Calculated properties

* Fe1 Pt3 (I4/mmm): LDA density of states N(E) averaged over approximately E_F ± 0.2 eV 1.170 states/eV per atom, mean carrier speed at the Fermi energy 2.821 10⁵ m/s, spin polarization near the Fermi level -8.48 %, largest atomic spin magnetic moment 2.985 Bohr magnetons, E_MCA (positive: easy axis, negative: easy plane) -0.243 meV atom⁻¹, magnetocrystalline anisotropy constant K (K > 0 for an easy axis) -2.785 MJ/m³; vs lab value: Fe1 Pt3 (Cu3Au type, Pm-3m): ordered moment 3.3 μB (for Fe, 0 K, saturation moment); Fe1 Pt3 (chemically disordered, Fm-3m): magnetic anisotropy constant 0.006 MJ/m³ (film, uniaxial Ku, disordered by ion irradiation)
* Co2 Fe1 N1 Pd1 (P4/mmm): PBEsol net magnetization 1.19 Bohr magnetons per atom
* tetragonal tungsten bronze K3Li2Nb5O15 (P4/mbm), under biaxial strain of -1.5% in the (110) plane: HSE06 lattice parameter a 12.58 Å, c-axis length 3.903 Å, density 4.495 g/cm3, mean nearest-neighbor separation 2.063 Å, minimum first-shell coordination distance d_min of Li 2.059 Å, maximum first-shell bond length around lithium 2.261 Å; vs lab value: unstrained K3Li2Nb5O15 (tungsten bronze, P4bm): density 4.3 g/cm³ (single crystal)
* O1 Pb5 Se5 (C2/m): r2SCAN average volume per atom 28.1 A^3/atom
* Ag1 Au2 Pd4 (C2), ordered C2 structure: r2SCAN formation energy from the elements -0.08 eV per atom
* Cr1 N4 Ti4 (I4/m), under biaxial strain of +2.4% in the (001) plane: HISS net magnetization 0.30 Bohr magnetons per atom
* TiNi4S4 (I-42m): r2SCAN compression modulus 116 GPa
* As1 Cs1 Cu1 (C2/m), biaxially strained by -1.5% in the (100) plane, cell otherwise fixed: HSE06 calculated electronic band gap 0.00 eV